CsBrF2 (space group Pnnm), at 4 GPa
functional: r²SCAN
longest F–X distance (X = first-shell neighbor): 1.965 Å
volume change: -21.54 %

LaGeN2F (space group Cmcm)
functional: HSE06
longest F–X distance (X = first-shell neighbor): 3.161 Å

EuMnSbF (space group Pmmn), at 4.5 GPa
functional: PBEsol
longest F–X distance (X = first-shell neighbor): 2.455 Å
volume change: -6.477 %

K3ZnF6 (space group P-1)
functional: r²SCAN
longest F–X distance (X = first-shell neighbor): 1.955 Å

C2F4 (TFE) (space group P21/c), at 1 GPa
functional: HSE06+D3
longest F–X distance (X = first-shell neighbor): 1.317 Å
volume change: -7.836 %

Ca2PF (space group Pmmn), +1% biaxial strain in the (001) plane
functional: HSE06
longest F–X distance (X = first-shell neighbor): 2.458 Å
out-of-plane strain normal to (001): -0.807 %

BF2 (space group P21/c), at 4 GPa
functional: r²SCAN+D3(BJ)
longest F–X distance (X = first-shell neighbor): 1.327 Å
volume change: -16.49 %

NiO2F2 (space group P-1), -1.2% uniaxial strain along [010]
functional: r²SCAN+rVV10
longest F–X distance (X = first-shell neighbor): 1.949 Å
average lateral strain: 0.362 %

LiRhF4 (space group Cmmm), +2.4% uniaxial strain along [010]
functional: HSE06
remark: doubtful: two programs disagree under PBEsol
longest F–X distance (X = first-shell neighbor): 2.320 Å